At the EAM (force field) level, Al10TaW (P312) shows a cell volume per atom of 17 Å^3/atom. At the LDA level, 3C-CSi shows a bulk elastic modulus of 227 GPa. Experimentally, it has a bulk modulus of 227 GPa (3C, Raman). At the PBE+D3(BJ) level, AlBN2 (P-6m2) (3 GPa) (remark: without LO-TO splitting) shows an ω_max(Γ) of 1250 1/cm. According to PBEsol, Cd3Mg2O8Zn3 (P3m1) ([0001] axis strained uniaxially by +2.4%) (remark: doubtful: the gap is so narrow that the bands may be inverted) has a conduction-band effective mass of 0.12 m_0. At the PBE level, YAlSe3 (R32) (remark: doubtful: it includes the strain energy of another functional's geometry) shows a formation energy per atom of -1.2 eV atom⁻¹. According to HSE06@PBE, MgCdZn2O4 (Pm) (+2% uniaxial strain along [001]) has a calculated direct band gap of 2.370 eV. At the PBEsol level, Al8Co4Sc (I4/mmm) (+0.8% biaxial strain parallel to (110)) shows a cell volume per atom of 14 Å^3/atom. According to PBEsol, AlGaIn2Te6 (P1) has a density of 5.460 g/cc, a mean nearest-neighbour distance of 2.639 Å, a cell length a of 7.398 Å, a b-axis length of 7.400 Å, a c of 8.102 Å and a first-shell ⟨d⟩ at the Te site of 2.729 Å.